Computed values

gaseous ZnF(acac), name: (acetylacetonato)fluorozinc; G0W0@ωB97X-D3(BJ)//ωB97X-D3(BJ) (remark: not checked against measurements); EB of occupied level 14 (numbered from the HOMO, degenerate levels grouped) 16.2 eV; EB of occupied level 15 (numbered from the HOMO, degenerate levels grouped) 16.7 eV; EB of occupied level 16 (numbered from the HOMO, degenerate levels grouped) 17.0 eV; EB of occupied level 17 (numbered from the HOMO, degenerate levels grouped) 17.4 eV; EB of occupied level 18 (numbered from the HOMO, degenerate levels grouped) 17.5 eV; EB of occupied level 19 (numbered from the HOMO, degenerate levels grouped) 18.2 eV